crystal & space group & functional & K$_{0}$ [GPa] \\
\hline
Fe$_{5}$ScTi$_{4}$ & P4/mmm, #123 & r2SCAN & 188 \\
F$_{8}$Lu$_{2}$Ra & C2/m, #12 & r2SCAN & 96 \\